compound & system & functional & remark & result \\
\hline
Al(CH$_3$) overlayer on CoAl(110) with both Al and Co exposed & 0.91 nm² cell & r2SCAN+rVV10//rev-vdW-DF2 & not checked against measurements; the slab's lower magnetic state isn't used & mean formation energy per adsorbate (1.1 per nm², against Al(s), CH4(g) and H2(g)) -1.01 eV; mean formation energy per adsorbate (2.2 per nm², against Al(s), CH4(g) and H2(g)) -1.08 eV; mean formation energy per adsorbate (3.3 per nm², against Al(s), CH4(g) and H2(g)) -1.08 eV; mean formation energy per adsorbate (4.4 per nm², against Al(s), CH4(g) and H2(g)) -1.12 eV; mean formation energy per adsorbate (6.6 per nm², against Al(s), CH4(g) and H2(g)) -1.10 eV; mean formation energy per adsorbate (7.7 per nm², against Al(s), CH4(g) and H2(g)) -1.02 eV \\
adlayer of TaCp on N-terminated ε-TaN(10-11) & 1.96 nm² cell & r2SCAN+rVV10//rev-vdW-DF2 & not checked against measurements & mean formation energy per adsorbate (3.6 per nm², against Ta(s), CH4(g) and H2(g)) 4.58 eV; mean formation energy per adsorbate (4.1 per nm², against Ta(s), CH4(g) and H2(g)) 4.72 eV \\
adsorbed layer of CHC on Al-terminated Al$_3$Ta(110) & 1.4 nm² cell & optB88-vdW//rev-vdW-DF2 & not checked against measurements; the surface itself rearranges; may be far too high, as forms that rebuild the surface were set aside & mean formation energy per adsorbate (10.8 per nm², against CH4(g) and H2(g)) 3.51 eV \\
Ru(0001) slab with a SiH$_3$ adsorbate layer & 1.02 nm² cell & r2SCAN+rVV10//rev-vdW-DF2 & at best metastable in rev-vdW-DF2 & mean formation energy per adsorbate (2.0 per nm², against SiH4(g) and H2(g)) -2.98 eV; mean formation energy per adsorbate (2.9 per nm², against SiH4(g) and H2(g)) -2.87 eV; mean formation energy per adsorbate (3.9 per nm², against SiH4(g) and H2(g)) -2.84 eV; mean formation energy per adsorbate (4.9 per nm², against SiH4(g) and H2(g)) -2.75 eV \\
adsorbed layer of NH$_2$ on Si-terminated Mo$_3$Si(110) & 1.35 nm² cell & rev-vdW-DF2 & not checked against measurements; the surface itself rearranges; at best metastable in rev-vdW-DF2; a forced packing, past saturation & mean formation energy per adsorbate (17.7 per nm², against NH3(g) and H2(g)) 0.29 eV \\
atomic C adsorbed on Al-terminated γ-TiAl(110) & 1.37 nm² cell & RPBE//rev-vdW-DF2 & not checked against measurements & mean formation energy per adsorbate (0.7 per nm², against CH4(g) and H2(g)) 1.64 eV \\
Ni(111) slab with a NH adsorbate layer & 0.85 nm² cell & RPBE//rev-vdW-DF2 & not checked against measurements; a forced packing, past saturation & mean formation energy per adsorbate (16.5 per nm², against NH3(g) and H2(g)) 1.75 eV \\
Br/β-Mo$_2$N(001) (atomic adlayer, Mo/N-terminated substrate) & 1.08 nm² cell & optB88-vdW//rev-vdW-DF2 & not checked against measurements & mean formation energy per adsorbate (0.9 per nm², against Br2(g)) -2.74 eV; mean formation energy per adsorbate (1.9 per nm², against Br2(g)) -2.74 eV; mean formation energy per adsorbate (3.7 per nm², against Br2(g)) -2.69 eV; mean formation energy per adsorbate (5.6 per nm², against Br2(g)) -2.65 eV; mean formation energy per adsorbate (6.5 per nm², against Br2(g)) -2.48 eV; mean formation energy per adsorbate (7.4 per nm², against Br2(g)) -2.29 eV \\